Task: estimate the r²SCAN with HSE06's shift result for non-crystalline Si0.93Y0.07O0.453N1.008 (remark: a learned potential made the glass).
Answer: calculated Tauc gap 4.77 eV and refractive index at 633 nm 1.898

Q: What does DFT-r2SCAN give for non-crystalline Si0.515Al0.405Y0.08O1.235N0.348 (remark: a learned potential made the glass)?
A: The calculated gap with tail states is 3.64 eV.

Q: What does DFT-r2SCAN give for amorphous Ge30P10Te43Se17 (remark: a learned potential made the glass)?
A: The static dielectric constant is 19.5.

Q: What does r²SCAN+rVV10 give for non-crystalline (Al2O3)0.648(K2O)0.13(B2O3)0.074(SiO2)0.148 (remark: a learned potential made the glass)?
A: The density is 2.679 g/cm³, the Young's modulus is 91.6 GPa, the mean coordination of the cations is 4.66, the mean bond length is 2.002 Å and the formation energy is -3.04 eV/atom.

Q: What does DFT-r2SCAN give for amorphous Mo60B40 (remark: a learned potential made the glass)?
A: The density is 8.608 g/cm³, the mean coordination is 11.7, the mean bond length is 2.559 Å and the formation energy is -0.0905 eV/atom.

Q: What does a learned potential give for non-crystalline (Al2O3)0.276(SiO2)0.425(La2O3)0.157(Ta2O5)0.142?
A: The density is 4.487 g/cm³, the number density is 71.48 atoms/nm³ and the mean coordination of the cations is 5.071.

Q: What does r²SCAN+rVV10 give for non-crystalline (Al2O3)0.449(TiO2)0.377(SrO)0.174 (remark: a learned potential made the glass)?
A: The density is 3.598 g/cm³, the Young's modulus is 123 GPa, the mean coordination of the cations is 5.17, the mean bond length is 1.982 Å and the formation energy is -3.27 eV/atom.

Task: estimate the r²SCAN with HSE06's shift result for non-crystalline As5Te45Se50 (remark: a learned potential made the glass).
Answer: refractive index at 1550 nm 4.090

Task: estimate the DFT-r2SCAN result for amorphous Si54.5Al40.5Ti5 oxide (remark: a learned potential made the glass).
Answer: calculated gap with tail states 2.97 eV

Task: estimate the r²SCAN+rVV10 result for non-crystalline Ge7Sb43Se8S42 (remark: a learned potential made the glass).
Answer: density 4.475 g/cm³, Young's modulus 22.3 GPa, mean coordination 2.62, mean bond length 2.555 Å and formation energy -0.146 eV/atom

Task: estimate the r²SCAN with HSE06's shift result for non-crystalline Zr0.74La0.26O0.748N0.748 (remark: a learned potential made the glass).
Answer: calculated Tauc gap 2.90 eV and refractive index at 633 nm 2.570

Q: What does DFT-r2SCAN give for non-crystalline Sb40Te28S32 (remark: a learned potential made the glass)?
A: The static dielectric constant is 33.4.

Task: estimate the r²SCAN with HSE06's shift result for non-crystalline Si5B25C55N15 (at.%, 3.049 g/cc) (remark: a learned potential made the glass; this method failed a lab check: refractive index).
Answer: refractive index at 633 nm 2.804

Q: What does r²SCAN with HSE06's shift give for non-crystalline P15Se25S60 (remark: a learned potential made the glass; this method failed a lab check: Tauc gap, between like materials)?
A: The calculated Tauc gap is 2.00 eV.

Task: estimate the r²SCAN+rVV10 result for non-crystalline Ge38Sb16Te34Se12 (remark: a learned potential made the glass).
Answer: density 5.524 g/cm³, Young's modulus 30.0 GPa, mean coordination 2.99, mean bond length 2.674 Å and formation energy 0.0217 eV/atom

Q: What does r²SCAN with HSE06's shift give for non-crystalline Sn6Ge44Sb20S30 (remark: a learned potential made the glass; this method failed a lab check: Tauc gap, between like materials)?
A: The calculated Tauc gap is 0.369 eV.